| Formula | System | Functional | Remark | Core-level Ta 4f7/2 binding energy (from the Fermi level, calibrated to one measured line) [eV] |
|---|---|---|---|---|
| bare θ-TaN(0001), ending in Ta | surface Ta atom (bonded to H and 3 N; level with the adsorbate-free surface's top heavy atom; one of 2 alike) beside reacted SiMe3(NMe2) (split into C4H12NSi (on Ta), CH2 (on Ta) and H (on Ta)), coverage 1.12 per nm² | PBEsol ΔSCF on r²SCAN+rVV10 geometries | its lab check passed, but had no case like this; the surface is metastable, as it has a lower form; its calibration, in a metal, may not carry over; other products may be lower | 22.56 |